DFT results

bare Ru(0001) versus amorphous Si2N2O with 1.7 NH2, 3.4 OH and 3.4 NH per nm², initial uptake of tricarbonyl(2,3-dimethylbutadiene)ruthenium with no inhibitor, under 10 Pa of precursor; transition-state theory on r2SCAN+rVV10 (no better than guessing on published processes) (remark: this method missed its lab check on sticking probabilities; first steps on ideal surfaces, not a film's selectivity; one patch of a glass that a learned potential made; the slab has a lower form; this approach missed its lab check on selectivity; uptake on Ru(0001) may be too high); lg of the substrate-to-substrate uptake rate ratio, Ru(0001) divided by Si2N2O, T = 150 °C 16.6; lg of the substrate-to-substrate uptake rate ratio, Ru(0001) divided by Si2N2O, T = 250 °C 14.5; lg of the substrate-to-substrate uptake rate ratio, Ru(0001) divided by Si2N2O, T = 350 °C 13.0